[PET-OMAD-S (machine-learned potential)] Ti₆AlSiC₄ in P-6m2, no. 187, under biaxial strain of +3% in the (0001) plane: strain energy per atom = 23.36 meV atom⁻¹, avg. in-plane stress (+ = tension) = 9.875 GPa
[r²SCAN+rVV10] Ge₂SiC in R3m, no. 160: calculated band-gap energy = 0.00 eV